DFT results

Q: What does vdW-DF3-opt1 give for a Vac_N^{×} center (site 2 of 2) in trigonal In2Zr8C3N3 (space group P-3m1, no. 164) (48-atom cell)?
A: The density of states within about 0.4 eV of the Fermi level is 0.342 states/eV per atom.

Q: What does PBEsol give for Os substituting for Fe (next to 8 Fe) in Fe2Si (space group P-3m1) (1 in 24)?
A: The density of states within about 0.4 eV of the Fermi level is 0.709 states/eV per atom, the spin polarisation near the Fermi level is 23.47 %, the net spin moment of the cell is 23.43 μB and the largest spin moment on one atom is 2.587 μB.

Q: What does optB88-vdW give for hexagonal HgP2 (space group P6_3/mmc, no. 194)?
A: The calculated widest gap near the Fermi level is 0.555 eV and the calculated gap between filled and empty levels is 0.555 eV.

Task: estimate the r2SCAN+rVV10 result for trigonal Pb2GeBr6 (space group P-31m, no. 162).
Answer: electron effective mass 0.39 electron masses